r2SCAN-D4//ωB97X-D3(BJ) gives the gas-phase dissociative electron attachment e⁻ + VHEt3 → VHEt2 + C2H5⁻ (remark: not checked against measurements) a thermochemical threshold E_th(0 K) of 2.24 eV.